We ran PBEsol on RuCu3 (No. 12) and found that its mean distance from the Ru site to its 12 nearest neighbours is 2.576 Å. When Ru3PtNi8 (No. 12) is calculated with PBEsol, the mean distance from the Ru site to its 12 nearest neighbours is 2.541 Å.